Computed values

At the PBEsol level, N on O's site in monoclinic ZrO2 (P21/c) (threefold O site, charge -1) shows a distance between N and its nearest O neighbour of 2.60 angstrom, a radial force constant of the shortest N–O pair of 4.6 eV/Å², a separation of nitrogen from its 2nd nearest neighbouring oxygen atom of 2.63 angstrom and a bond-stretching force constant between nitrogen and its 2nd closest oxygen atom of 4.8 eV/Å².